Formula	Case	Method	Electron affinity [eV]	lab value
α-quartz silica	(0001)-oriented surface, thickness t = 5.4 Å	r2SCAN0+D4	3.71	SiO2 (amorphous): electron affinity = 0.9 eV (298 K)